* *Ir(CH2CHCH2)(CO)3 + *O → *Ir(CH2CCH2)(CO)3 + *OH on Ir(211): r²SCAN+rVV10//rev-vdW-DF2 (remark: the same calculation in rev-vdW-DF2 missed its lab check; the barrier may be far too high, as the path may not begin at the reactant's lowest pose; probably too high; only an estimate, as no saddle converged) activation barrier from the separately adsorbed reactants 0.79 eV
* the reaction CH3NC(CH3)NCH2* + O* → CH3NC(CH3)NCH* + OH* on Ru(0001): rev-vdW-DF2 (remark: this method missed its lab check) activation barrier from the separately adsorbed reactants 1.53 eV